With transition-state theory on HSE06-D3(BJ)//r2SCAN+rVV10, we obtain for the reaction C4H12NOSi* + H* → C4H13NOSi at a full inhibitor layer of bis(dimethylamino)dimethylsilane (bound by SiMe2(NMe2)2 + H* → SiC4H12N* + C2H7N; 3.1 per nm²) on a-Ta$_2$O$_5$ with an OH site density of 4.7 sites/nm² (1.27 nm² cell) (remark: r2SCAN+rVV10 missed its lab check on layers' densities and losses; one patch of a glass that a learned potential made; the slab has a lower form) an Arrhenius activation energy of the forward reaction at 250 °C of 0.54 eV, a log10 of the forward rate coefficient in s⁻¹ at 250 °C of 8.0, a decadic logarithm of the reverse reaction rate constant, k in s⁻¹, at 250 °C of 12.8, an E$_a$ for desorption of the gaseous product (Arrhenius, 250 °C) of 1.57 eV and a log10 of the desorption rate constant of the gaseous product in s⁻¹ at 250 °C of 4.6.
With transition-state theory on r2SCAN+rVV10, we obtain for the reaction C6H11O* + H* → C6H12O at a full inhibitor layer of 3-hexyne (bound by hexyne + H* → C6H11*; 2.7 per nm²) on amorphous MoO3 with 4.1 OH per nm² (a model of molybdenum's native oxide) (1.46 nm² cell) (remark: this method missed its lab check on layers' densities and losses; one patch of a glass that a learned potential made; the reference surface relaxed to a lower form) an Arrhenius activation energy of the forward reaction at 250 °C of 1.20 eV, a log10(A/s⁻¹) for the forward reaction at 250 °C of 12.9, a log10 of the forward rate coefficient in s⁻¹ at 250 °C of 1.3, a decadic logarithm of the reverse reaction rate constant, k in s⁻¹, at 250 °C of 9.6, an E$_a$ for desorption of the gaseous product (Arrhenius, 250 °C) of 1.75 eV and a log10 of the attempt frequency for desorption of the volatile product in s⁻¹ at 250 °C of 18.9.
Calculations on the reaction C3H7O* + H* → iPrOH at a full inhibitor layer of isopropanol (bound by iPrOH + OH* → C3H7O* + H2O; 3.6 per nm²) on a-Al$_2$O$_3$ with an OH site density of 7.2 sites/nm² (1.11 nm² cell) with transition-state theory on rev-vdW-DF2//r2SCAN+rVV10 (remark: r2SCAN+rVV10 missed its lab check on layers' densities and losses; one patch of a glass that a learned potential made; the slab has a lower form) yield an Arrhenius activation energy of the forward reaction at 250 °C of 0.73 eV, a log10 of the forward rate coefficient in s⁻¹ at 250 °C of 5.6, a decadic logarithm of the reverse reaction rate constant, k in s⁻¹, at 250 °C of 9.6, an E$_a$ for desorption of the gaseous product (Arrhenius, 250 °C) of 0.90 eV and a log10 of the desorption rate constant of the gaseous product in s⁻¹ at 250 °C of 9.0.
With transition-state theory on r2SCAN+rVV10, we obtain for the reaction C5H7O2* + H* → Hacac at a full inhibitor layer of acetylacetone (enol) (bound by Hacac + OH* → C5H7O2* + H2O; 2.8 per nm²) on wurtzite-type CoO(0001) surface with a bridging OH coverage of 5.7 nm⁻² (model of the native oxide of Co) (1.40 nm² cell) (remark: this method missed its lab check on layers' densities and losses) an Arrhenius activation energy of the forward reaction at 250 °C of 1.91 eV, a log10(A/s⁻¹) for the forward reaction at 250 °C of 12.8, a log10 of the forward rate coefficient in s⁻¹ at 250 °C of -5.6, a decadic logarithm of the reverse reaction rate constant, k in s⁻¹, at 250 °C of 9.6, an E$_a$ for desorption of the gaseous product (Arrhenius, 250 °C) of 1.26 eV and a log10 of the attempt frequency for desorption of the volatile product in s⁻¹ at 250 °C of 18.3.